r2SCAN+SOC predicts that a Ga_Ge center (site 1 of 8) in TaNb₂MoGe₈ (space group Pm, no. 6) (1 out of 16) (remark: doubtful: it includes the strain energy of another functional's geometry) has an energy of substitution of 0.57 eV.
HSE06 gives a Pd_Ni center in Sc₃NiZn₂ (space group C2/m, no. 12) (1 out of 4) a near-Fermi-level density of states (DOS, window half-width ≈ 0.4 eV) of 0.516 states/eV per atom.
PBEsol predicts that Hf3In5 (space group Cmmm) has a B0 of 97 GPa.
r2SCAN+SOC gives a Pt₅P₂(0 0 1) slab (space group C2/c, no. 15) (film thickness 7.3 Å) a near-Fermi-level density of states (DOS, window half-width ≈ 0.2 eV) of 0.518 states/eV per atom.
HSE06 predicts that a neutral Se-on-Te antisite (next to 1 Cd and 5 Pb) in Pb5CdSe3Te3 (space group P1) (24-atom cell, from the pure elements) (remark: doubtful: it includes the strain energy of another functional's geometry) has a defect formation enthalpy ΔHf of -0.33 eV.
r2SCAN gives a Hf₂GaC(112̄0) slab (space group R3̄m, no. 166) (film thickness 4.9 Å) an average nearest-neighbor distance of 2.341 angstrom, a slab thickness d between the centres of the outermost atoms of 3.089 angstrom and a shortest interatomic distance d_min of 2.154 angstrom.
r2SCAN+SOC gives a HfZr₂MoC₄(112̄0) slab (space group R3m, no. 160) (film thickness 6.5 Å) a near-Fermi-level density of states (DOS, window half-width ≈ 0.2 eV) of 0.354 states/eV per atom.
PBEsol gives a Rb₂HgO₂(1 1 0) slab (space group I4/mmm, no. 139) (film thickness 11.6 Å) an ionization potential (IP) of 3.87 eV.
r2SCAN predicts that MnRuNiGa (space group F4̄3m, no. 216) has a V/N of 12.8 Å3/atom.
r2SCAN predicts that PdPt₇Sn (space group Imm2, no. 44) has a near-Fermi-level density of states (DOS, window half-width ≈ 0.4 eV) of 0.918 states/eV per atom and an excess enthalpy over a mechanical mixture of I4/mmm Pd₈Sn and I4/mmm Pt₈Sn of -0.902 meV atom⁻¹.
PBEsol predicts that a Li₂PbGeSe₄(1 0 0) slab (space group I4̄2m, no. 121) (film thickness 3.4 Å) has an electron affinity (EA) of 3.78 eV.
r2SCAN-L gives Sc3CoGa3Ge2 (space group P31m) a near-Fermi-level density of states (DOS, window half-width ≈ 0.4 eV) of 0.363 states/eV per atom.